formula & symmetry & theory & result \\
\hline
IrCuZn$_{4}$ & Cmcm & r2SCAN meta-GGA & first-neighbor distance r(Cu–Zn) 2.43 Å; first-neighbor distance r(Ir–Zn) 2.59 Å \\
Ti2Mo2Rh & I4/mmm & r2SCAN meta-GGA & ħω_p (intraband, unscreened) 3.92 eV; unscreened plasma energy (minimum over polarisation directions) 2.44 eV; energy of the lowest-lying plasmon 10.81 eV; solar absorptance at zero transmittance 37 %; visible light transmittance of a 10 nm film 12 %; spectral width of the hyperbolic regime 0.00 eV \\
Ge5Si11 & P1 & HSE06 hybrid DFT & theoretical min. direct gap 1.41 eV; theoretical band gap in the presence of spin-orbit coupling 1.04 eV \\
Sr$_{2}$Mg$_{6}$In$_{3}$ & P$\bar{6}$2m & r2SCAN meta-GGA & atomic volume 28.6 Å³ per atom \\